DFT results

first reaction intermediate formed when HCl breaks the Al-P bond of Al(OH)2(H2O)-PH2 (a model cluster for AlP) in water, 3 further explicit waters, etchant at 1 mol/L, its parts already together, a path on which the metal first binds the new group; at this point: with the bond whole and a new group other than water on the metal by ωB97M-V/SMD//B3LYP-D4 -> Wiberg index of the scissile Al–P bond to the leaving group 0.83, intrinsic atomic orbital (IAO) charge on the Al center 1.19 e, IAO atomic charge on the departing P atom -0.33 e, WBI of the newly formed Al–Cl bond 0.76